DFT results

formula & system & functional & remark & result \\
\hline
gaseous Ru(CO)3 & - & r²SCAN-D4//PBE0-D3(BJ) & - & energy of the triplet relative to the singlet 33.7 kJ/mol \\
gaseous CoHI(CO)2(NO) & - & ωB97M-V//ωB97X-D3(BJ) & spin-contaminated & singlet–triplet gap (E_T − E_S) 32.8 kJ/mol \\
gaseous CoHCl(CO)2(NO) & - & PW6B95-D3(BJ)//ωB97X-D3(BJ) & spin-contaminated & singlet–triplet gap (E_T − E_S) 33.9 kJ/mol \\
gaseous [Mo(OMe)5]2 & - & PBE0-D3(BJ) & a ground state's spin is unsure & energy of the triplet relative to the singlet 0.4 kJ/mol \\
gaseous CoCl(CO)4 & - & ωB97M(2)//PBE0-D3(BJ) & a ground state's spin is unsure & energy of the triplet relative to the singlet 180.3 kJ/mol \\
gaseous CoH(CH3O)(CO)2(NO) & - & ωB97M-V//ωB97X-D3(BJ) & spin-contaminated; a species has a lower, rearranged form & singlet–triplet gap (E_T − E_S) 25.6 kJ/mol \\
gaseous Co(dmp)3 & dmp: 3-dimethylaminopropyl & ωB97M(2)//PBE0-D3(BJ) & a ground state's spin is unsure & energy of the triplet relative to the singlet 104.9 kJ/mol \\
gaseous Ni(C2H5)Cp & - & PW6B95-D3(BJ)//ωB97X-D3(BJ) & - & singlet–triplet gap (E_T − E_S) 7.5 kJ/mol \\
gaseous [Mo(NH2)5]2 & - & ωB97M(2)//PBE0-D3(BJ) & a ground state's spin is unsure & energy of the triplet relative to the singlet 0.2 kJ/mol \\
gaseous RuO(NH2NH)F3 & - & PW6B95-D3(BJ)//ωB97X-D3(BJ) & - & singlet–triplet gap (E_T − E_S) 22.5 kJ/mol \\
gaseous IrH(SiH3)Cl3 & - & PBE0-D3(BJ)//ωB97X-D3(BJ) & a ground state's spin is unsure; a species has a lower, rearranged form; strong spin-orbit coupling is left out & singlet–triplet gap (E_T − E_S) -5.1 kJ/mol \\
gaseous RuO2(SiH3O)2 & - & PW6B95-D3(BJ)//ωB97X-D3(BJ) & - & singlet–triplet gap (E_T − E_S) 28.3 kJ/mol \\
gaseous Mo(CH2CHCH2)Cp(CO) & - & PBE0-D3(BJ)//ωB97X-D3(BJ) & - & singlet–triplet gap (E_T − E_S) 11.0 kJ/mol \\
gaseous Ni(SiH2Cl)Cl & - & PBE0-D3(BJ)//ωB97X-D3(BJ) & a species has a lower, rearranged form & singlet–triplet gap (E_T − E_S) 15.5 kJ/mol \\
gaseous ScI & - & ωB97M(2)//PBE0-D3(BJ) & a ground state's spin is unsure & energy of the triplet relative to the singlet -12.0 kJ/mol \\
gaseous Co(iPr-amd)3 & iPr-amd: N,N'-diisopropylacetamidinato & ωB97M(2)//PBE0-D3(BJ) & - & energy of the triplet relative to the singlet 100.7 kJ/mol \\
gaseous Rh(SiCl3)Cl2 & - & r²SCAN-D4//ωB97X-D3(BJ) & a ground state's spin is unsure & singlet–triplet gap (E_T − E_S) -6.6 kJ/mol \\
gaseous Mo(OtBu)4 & - & ωB97M(2)//PBE0-D3(BJ) & a ground state's spin is unsure & energy of the triplet relative to the singlet 15.2 kJ/mol \\
gaseous [V(NHMe)4]2 & - & ωB97M(2)//PBE0-D3(BJ) & a ground state's spin is unsure & energy of the triplet relative to the singlet 0.8 kJ/mol \\
gaseous [V(iPr)4]2 & - & ωB97M-V//PBE0-D3(BJ) & spin-contaminated; a ground state's spin is unsure & energy of the triplet relative to the singlet 0.0 kJ/mol \\
gaseous Mo(OMe)4 & - & r²SCAN-D4//PBE0-D3(BJ) & a ground state's spin is unsure & energy of the triplet relative to the singlet -2.9 kJ/mol \\
gaseous Co(C2H5)I(CO)2(NO) & - & r²SCAN-D4//ωB97X-D3(BJ) & spin-contaminated & singlet–triplet gap (E_T − E_S) 86.4 kJ/mol \\
gaseous IrH(acac)Cl & acac: acetylacetonate & PBE0-D3(BJ)//ωB97X-D3(BJ) & - & singlet–triplet gap (E_T − E_S) 23.9 kJ/mol \\
gaseous Zr(OH)2 & - & PBE0-D3(BJ) & a ground state's spin is unsure & energy of the triplet relative to the singlet -7.1 kJ/mol \\